Calculated properties

Crystal  Symmetry  Case  Theory  Remark  Result
cubic ScAl  No. 221  lanthanum diffusion via vacancies, at a Sc lattice site with a paired Sc vacancy, rich limits bounded by the pure elements or by spontaneously forming vacancies, no competing compounds included  RPBE on r2SCAN geometries  the same calculation in r2SCAN missed its lab check; the whole cell distorts, so it may depend on the cell's size; may not be converged with the cell's size; an upper bound; diffusion in real samples may be far faster  Ea for diffusion, equilibrium cv, Sc-rich 2.43 eV; Ea for diffusion, equilibrium cv, Al-rich 1.56 eV
inward hopping of F at the Nb (110) facet  -  fluorine coverage 1.6 nm⁻², from the most favorable site on the surface to the most favorable one at most 2.15 Å beneath it  RPBE on rescaled rev-vdW-DF2 geometries  not checked against measurements  overall activation barrier Ea (not ZPE-corrected) 4.02 eV
Ni36Al24O40 with an amorphous structure  -  melt-and-quench model, FM starting guess for the moments  LDA on PBEsol geometries  its elements have begun to separate, so it may depend on the cell's size; one sample has a void; a learned potential made the glass  average size of the atomic magnetic moments 0.21 μ_B; largest local magnetic moment magnitude 0.86 μ_B
Si–P bond cleavage of the SiH2(OH)–PH2 cluster (P-doped Si model) by NH2O⁻ in water  -  3 added explicit waters, c(etchant) = 1 mol/L, along the associative path  DLPNO-CCSD(T)/CBS//B3LYP-D4 plus ωB97M-V/SMD solvation  this method missed its lab check  Gibbs free energy change from the separated reactants to the product complex at 25 °C -80.8 kJ mol⁻¹
alpha-Al2O3  No. 167  Ru_i center, charge +3, spin 1/2, about C1 symmetry, nucleus: Al with 6 O at 1.85 to 1.99 Å, 3.37 Å from the atom with the most spin, the lower in isotropic coupling's size of 2 such  PBEsol on HSE06 geometries  the isotropic part lacks core polarization  isotropic component of the aluminum-27 hyperfine interaction 8.75 MHz; axial part b of the aluminum-27 hyperfine interaction (A∥ = A_iso + 2b) 1.34 MHz
pristine copper (111) substrate  -  I atom (bonded to 3 Cu of the surface; one of 3 alike) of reacted GaI3 (split into GaI (on Cu) and 2 × I (on Cu)), surface coverage 1.14 nm⁻²  RPBE ΔSCF on r2SCAN+rVV10 geometries  not checked against measurements; other products may be lower  I 3d5/2 BE shift (after adding the work function of the surface without adsorbates, reference: I attached to Ga in GaI3 vapor) -2.35 eV
beta-Si3N4 (0001) (clean surface)  -  C atom (bonded to 3 H and C; 3.5 Å above the adsorbate-free surface's top heavy atom; one of 3 alike) of intact adsorbed Si(OEt)4, surface coverage 0.67 nm⁻²  r2SCAN+rVV10  the surface is metastable, as it has a lower form; partly dissociated, with a bond stretched by over 18%  C-H bond distance 1.09 Å; bonded C–C distance 1.51 Å
formation of adsorbed atomic Al and adsorbed N(CH3)3 from Al(N(CH3)3)* on Pt(111)  -  -  harmonic transition-state theory on optB88-vdW//rev-vdW-DF2  the same calculation in rev-vdW-DF2 missed its lab check on barriers  log10(kf/s⁻¹) at 200 °C -1.2; log10(kf/s⁻¹) at 300 °C 1.4; log10(kf/s⁻¹) at 400 °C 3.1; log10 of the reverse reaction rate per site in s⁻¹ at unit coverages and 300 °C 7.1